We ran scalar-relativistic PBE0 on an isolated pair of neutral Si and Ag atoms (lowest electronic state found, head-on collision, by centre-of-mass energy) (remark: not checked against measurements) and found that its minimum interatomic separation R_min in a collision at 1 eV is 1.799 angstrom, its minimum interatomic separation R_min in a collision at 3 eV is 1.689 angstrom, its minimum interatomic separation R_min in a collision at 10 eV is 1.490 angstrom, its minimum interatomic separation R_min in a collision at 30 eV is 1.258 angstrom, its minimum interatomic separation R_min in a collision at 100 eV is 1.004 angstrom and its minimum interatomic separation R_min in a collision at 300 eV is 0.779 angstrom.

When the reaction SiCl2F2* → SiClF2* + Cl* on Si-terminated PtSi(011) (axes b < a < c) is calculated with harmonic transition-state theory on r²SCAN+rVV10//rev-vdW-DF2 (remark: the same calculation in rev-vdW-DF2 missed its lab check on barriers), the log10 of the rate constant of the forward reaction in s⁻¹ at 200 °C is 7.1, the log10 of the rate constant of the forward reaction in s⁻¹ at 300 °C is 8.0, the log10 of the rate constant of the forward reaction in s⁻¹ at 400 °C is 8.6, the log10 of the reverse reaction rate per site in s⁻¹ at unit coverages and 300 °C is -5.4 and the base-10 logarithm of the reactive sticking coefficient at 300 °C is -5.1.

When the dissociation of GaF3(C2H4) into GaF2(C2H4) and F in the gas phase is calculated with ωB97M-V//ωB97X-D3(BJ) (remark: not checked against measurements), the 0 K bond dissociation energy is 5.28 eV.

When the reaction PhEt* + O* → cyclo[C(CHCH3)CHCHCHCHCH]* + OH* on Mo(321) (PhEt: ethylbenzene) is calculated with harmonic transition-state theory on optB88-vdW//rev-vdW-DF2 (remark: the same calculation in rev-vdW-DF2 missed its lab check on barriers), the log₁₀(k_1/s⁻¹), forward step, per site with θ = 1 for each adsorbed reactant, T = 200 °C is 1.2, the log₁₀(k_1/s⁻¹), forward step, per site with θ = 1 for each adsorbed reactant, T = 300 °C is 3.2, the log₁₀(k_1/s⁻¹), forward step, per site with θ = 1 for each adsorbed reactant, T = 400 °C is 4.6 and the log10 of the reverse reaction rate per site in s⁻¹ at unit coverages and 300 °C is 1.7.